First-principles data

trigonal VNbCN [P3m1], (0001)-plane biaxial strain: -3% by r2SCAN meta-GGA → calculated energy gap 0.00 eV
trigonal ordered Ga0.75Al0.25N [P3m1], (0001)-plane biaxial strain: -0.5% by DFT-LDA → calculated energy gap 2.54 eV [experimental value: Ga0.75Al0.25N (alloy): optical gap 4.2 eV (film, nanostructure, 10 K, approximate absorption edge, waveguide layer in GaN quantum dot heterostructure, photoluminescence excitation)]
InGaNAs [Cm] by PBEsol+D3(BJ) → calculated energy gap 0.00 eV
orthorhombic TlAg2I3 [Cmcm], constrained to the CsAg2I3 lattice by PBE+rVV10L → calculated energy gap 2.25 eV
TiMoSe2 [P-3m1] by rSCAN → calculated energy gap 0.00 eV
tetragonal ordered Ba0.5Sr0.5HfO3 [P4/mmm], +2% uniaxial strain parallel to [110] by HSE06@PBE → calculated energy gap 5.31 eV
monoclinic MgVAsO6 [Cm], +1.5% uniaxial strain parallel to [001] by PBE0 → calculated energy gap 4.60 eV
monoclinic Au3Ag2Sn [C2/m], (001)-plane biaxial strain: +2.4% by TPSS → calculated energy gap 0.00 eV
Mg2ScPO2 [I4/mmm], at 8 GPa by r2SCAN meta-GGA → calculated energy gap 0.00 eV
MnPtTe2 [P-3m1], -1.5% uniaxial strain along [11-20] by GGA-PBE → calculated energy gap 0.00 eV
cubic MgTe [Fm-3m], ε = +2% along [111], all other strain components zero by HSE06@PBE → calculated energy gap 1.02 eV [experimental value: unstrained MgTe (phase not stated): band gap 3.49 eV]
rutile TiO2 [P42/mnm] by GGA-PBE → calculated energy gap 1.85 eV [experimental value: band gap 3.0 eV (rutile, direct)]